First-principles data

ZrO2:Gd (Pca2₁, 6.25% cation-site substitution, 1.56% of O sites vacant for charge balance), (001) film at 0% biaxial strain, one quasi-random Zr30Gd2O63 cell, lowest unconstrained path found for polarization reversal in 32 formula units | r2SCAN+rVV10 (remark: not checked against measurements) | ferroelectric switching energy barrier: 18.5 meV per formula unit
wurtzite GaN with Sr on 12.5% of the cation sites and Ti on 12.5% of the cation sites, stress-free, one quasi-random Ga36Sr6Ti6N48 cell, lowest unconstrained path found for polarization reversal in 48 formula units | HSE06 on r2SCAN+rVV10 geometries (remark: not checked against measurements) | ferroelectric switching energy barrier: 76.4 meV per formula unit